DFT results

| Compound | Space group | Theory | Result |
|---|---|---|---|
| NiV3(PO4)6 | P1 | r2SCAN+U | conduction-band effective mass 1.70 m_e |
| YPtSn2 | P4/nmm | r²SCAN | volume per atom 23.5 Å^3/atom |